Computed values

Compound	Case	Functional	Remark	Result
amorphous 1:1:2 indium-gallium-zinc oxide	O atom (bonded to 1 In and 3 Zn; 2.95 Å from the defect) at an O vacancy (charge +2; the missing O was bonded to 2 In and 2 Zn; nearest metals Zn at 2.1 Å, In at 2.1 Å, In at 2.5 Å, Zn at 2.7 Å and Zn at 3.3 Å)	LAK on r²SCAN geometries	such values missed their lab check; a learned potential made the glass	¹⁷O quadrupole coupling C_Q (eQV_zz/h) -3.20 MHz
a-Al2O3 with a surface OH coverage of 7.2 per nm²	reaction [C5H7O2]* + Mo(MeCp)(CO)2(NO) → [C5H7O2]Mo(MeCp)(CO)(NO)* + CO (Mo(MeCp)(CO)2(NO) = dicarbonyl(methylcyclopentadienyl)(nitrosyl)molybdenum) at a full inhibitor layer of acetylacetone (enol) (bound by Hacac + OH* → C5H7O2* + H2O; 3.6 per nm²), slab cell with a surface area of 1.11 nm²	HSE06-D3(BJ)//r²SCAN+rVV10	not checked against measurements; an unconfirmed saddle; one patch of a glass that a learned potential made; the slab has a lower form	ΔE‡ relative to the separated reactants 1.22 eV; Ea from the adsorbed state 1.88 eV
Mo(C2H4)F5* dissociation into MoF5* and C2H4* on Mo(110)	-	rev-vdW-DF2	this method missed its lab check	Ea from the adsorbed reactant 0.07 eV
Si adatom on Si-terminated fluorite NiSi2(311)	unreconstructed surface, lowest-energy termination	RPBE + transition-state theory with r²SCAN vibrations	the same calculation in r2SCAN missed its lab check on pure metals' adatoms; a lower path may exist; this ideal face wouldn't be stable in equilibrium	log10[Dd (cm²/s)] along [0-11] at T = 300 °C -8.8